Calculated properties

Formula & Symmetry & Theory & Remark & E$_{form}$ [eV atom⁻¹] & observed \\
\hline
HfZr$_{2}$CN$_{2}$ & #164 & r2SCAN & doubtful: it includes the strain energy of another functional's geometry & -1.73 & - \\
YSc$_{4}$Al$_{2}$N$_{7}$ & #8 & SevenNet-0 (machine-learned potential) & - & -1.63 & - \\
α-SnSe & - & rVV10 & - & -0.47 & formation enthalpy = -88.7 kJ/mol (298.15 K) \\
CdSiAs$_{2}$ & #160 & PET-OMat-S (machine-learned potential) & - & 0.04 & CdSiAs2 (I-42d): formation enthalpy = -74.5 kJ/mol \\
In$_{2}$Ga$_{3}$AlSb$_{4}$As$_{2}$ & #8 & PET-OMat-S (machine-learned potential) & - & -0.15 & - \\
ordered AlAs$_{0.25}$Sb$_{0.75}$ & #160 & PBEsol & - & -0.17 & - \\
ordered Hf$_{0.5}$Zr$_{0.5}$S$_{0.5}$Se$_{1.5}$ & #6 & LDA & doubtful: it includes the strain energy of another functional's geometry & -1.43 & - \\
HfSnS$_{2}$Se$_{2}$ & #6 & LAK & doubtful: it includes the strain energy of another functional's geometry & -0.97 & - \\
BiSbSTe$_{2}$ & #160 & PBE+D3(BJ) & - & -0.24 & - \\
Nb3Ga2 & P4/mbm & PBE & - & -0.36 & - \\
Au3AgIn & P3m1 & PBEsol & doubtful: it includes the strain energy of another functional's geometry & -0.03 & - \\
IrCuAl$_{2}$ & #67 & rev-vdW-DF2 & doubtful: it includes the strain energy of another functional's geometry & -0.63 & - \\